First-principles data

| Formula | Space group | Method | Average effective mass of holes [m_e] | m*_DOS,e [m_e] | Effective electron mass mn* in the direction of lowest mass [m_e] | Maximum directional electron effective mass [m_e] | Vertical energy gap from the conduction band edge to the next band up [eV] | Hole density-of-states effective mass (r2SCAN) [m_e] |
|---|---|---|---|---|---|---|---|---|
| N1 O1 P1 Th2 | No. 119 | a calculation of effective masses (r²SCAN on HSE06's structure, without spin-orbit coupling) | 0.47 | 0.55 | 0.36 | 1.81 | 0.15 | 1.84 |